Calculated properties

When gaseous AgCl is calculated with ωB97M-V//PBE0-D3(BJ), the ground-spin-state multiplicity is 1. When gaseous CuCp2 is calculated with ωB97M-V//PBE0-D3(BJ), the ground-spin-state multiplicity is 2. When gaseous IrI4⁺ (cation of: iridium tetraiodide) is calculated with ωB97M-V//ωB97X-D3(BJ), the spin degeneracy of the electronic ground state is 1. When gaseous NbO2⁺ (cation of: niobium dioxide) is calculated with ωB97M-V//ωB97X-D3(BJ), the spin degeneracy of the electronic ground state is 1. We ran ωB97M-V//ωB97X-D3(BJ) on gaseous RuF(CO)3⁺ (cation of: tricarbonylfluororuthenium) and found that its spin degeneracy of the electronic ground state is 1. We ran ωB97M-V//ωB97X-D3(BJ) on gaseous PtI3⁻ (anion of: platinum triiodide) and found that its spin degeneracy of the electronic ground state is 1. When gaseous RhCl(CO)2 is calculated with ωB97M-V//PBE0-D3(BJ), the ground-spin-state multiplicity is 1. We ran ωB97M-V//PBE0-D3(BJ) on gaseous Sn(acac)2 (acac: acetylacetonato) and found that its ground-spin-state multiplicity is 1. When gaseous RuMeF2 (name: difluoro(methyl)ruthenium) is calculated with ωB97M-V//ωB97X-D3(BJ), the spin degeneracy of the electronic ground state is 4. When gaseous CoHCl⁻ (anion of: chlorohydridocobalt) is calculated with ωB97M-V//ωB97X-D3(BJ), the spin degeneracy of the electronic ground state is 3. When gaseous IrOF4⁻ (anion of: tetrafluorooxoiridium) is calculated with ωB97M-V//ωB97X-D3(BJ), the spin degeneracy of the electronic ground state is 3. When gaseous Ir(MeCp)2⁻ (anion of: bis(methylcyclopentadienyl)iridium) is calculated with ωB97M-V//ωB97X-D3(BJ), the spin degeneracy of the electronic ground state is 1.